DFT results

KOsCl6 (I-4) | r2SCAN | formation energy from the elements: -1.08 eV per atom
Sr4Ta2O9 (P321) | r2SCAN | formation energy from the elements: -3.26 eV per atom
triclinic CoO(OH)·H<sub>2</sub>O (P1) | r2SCAN+rVV10 | formation energy from the elements: -1.15 eV per atom; vs experimental value: Co(OH)3 (phase not stated): formation enthalpy -174.6 kcal/mol (298 K)
RbNaBe2O3 (Pna21) | r2SCAN+rVV10 | formation energy from the elements: -2.32 eV per atom